First-principles data

crystal & space group & functional & result & experimental value \\
\hline
trigonal Bi$_2$W$_4$Se$_5$S$_3$Br$_3$Cl$_3$ & P3 & DFT-r2SCAN & D$_{calc}$ 6.25 g/cc; energy relative to competing phases 31 meV per atom; E$_{coh}$ 4.09 eV atom⁻¹ & - \\
monoclinic NiHfS$_2$ & P2$_1$/m & DFT-r2SCAN & D$_{calc}$ 7.41 g/cc; E$_{coh}$ 5.52 eV atom⁻¹ & - \\
RbBaZrNbO6 & P42/mmc & DFT-r2SCAN & D$_{calc}$ 5.94 g/cc; energy relative to competing phases 7 meV per atom; E$_{coh}$ 6.37 eV atom⁻¹ & - \\
hexagonal Hf$_5$GaGe$_3$ & P6$_3$/mcm & DFT-r2SCAN & D$_{calc}$ 11.91 g/cc; energy relative to competing phases 52 meV per atom; E$_{coh}$ 5.82 eV atom⁻¹; density of states at the Fermi level 0.54 per eV per atom & - \\
orthorhombic Cd$_2$SiO$_4$ & Pnma & DFT-r2SCAN & D$_{calc}$ 5.75 g/cc; energy relative to competing phases -10 meV per atom; E$_{coh}$ 4.67 eV atom⁻¹ & - \\
TaO(PO4) & Pnma & DFT-r2SCAN & D$_{calc}$ 5.45 g/cc; energy relative to competing phases 16 meV per atom; E$_{coh}$ 6.45 eV atom⁻¹ & - \\
tetragonal Li$_4$Zn$_5$Ga$_2$SiAs$_8$ & P$\bar{4}$2m & DFT-r2SCAN & D$_{calc}$ 4.84 g/cc; energy relative to competing phases 41 meV per atom; E$_{coh}$ 2.83 eV atom⁻¹ & - \\
rhombohedral Ac$_3$Cu$_3$P$_4$ & R$\bar{3}$m & DFT-r2SCAN & D$_{calc}$ 7.34 g/cc; energy relative to competing phases 79 meV per atom; E$_{coh}$ 4.61 eV atom⁻¹ & - \\
orthorhombic NaLiTe & Pnma & optB86b-vdW & D$_{calc}$ 3.59 g/cc; energy relative to competing phases -26 meV per atom & - \\
β-ZrSi & - & DFT-r2SCAN & D$_{calc}$ 5.62 g/cc; energy relative to competing phases -103 meV per atom; E$_{coh}$ 6.16 eV atom⁻¹; density of states at the Fermi level 0.24 per eV per atom & ZrSi (B27 orthorhombic, Pnma): density = 5.56 g/cm³ \\
orthorhombic TaNbIr & Cmm2 & DFT-r2SCAN & D$_{calc}$ 15.51 g/cc; energy relative to competing phases -18 meV per atom; E$_{coh}$ 7.75 eV atom⁻¹; density of states at the Fermi level 0.67 per eV per atom & - \\
hexagonal YN & P6$_3$/mmc & DFT-r2SCAN & D$_{calc}$ 4.98 g/cc; energy relative to competing phases 105 meV per atom; E$_{coh}$ 6.31 eV atom⁻¹ & YN (Fm-3m): density = 5.89 g/cm³ (X-ray density), cohesive energy = 1197 kJ/mol, or 6.203 eV per atom (heats of formation) \\
cubic MoFeGe & F$\bar{4}$3m & DFT-r2SCAN & D$_{calc}$ 8.58 g/cc; energy relative to competing phases 70 meV per atom; E$_{coh}$ 4.77 eV atom⁻¹ & - \\
monoclinic Ca$_2$CuMoO$_6$ & P2$_1$/c & r²SCAN+U & D$_{calc}$ 4.85 g/cc; energy relative to competing phases 67 meV per atom & - \\
Nd15Bi2O4(AsO4)15 & P1 & DFT-r2SCAN & D$_{calc}$ 6.08 g/cc; energy relative to competing phases 29 meV per atom & - \\
hexagonal RbHf$_2$NbN$_4$ & P6$_3$mc & DFT-r2SCAN & D$_{calc}$ 9.23 g/cc; energy relative to competing phases 108 meV per atom; E$_{coh}$ 6.27 eV atom⁻¹; density of states at the Fermi level 0.15 per eV per atom & - \\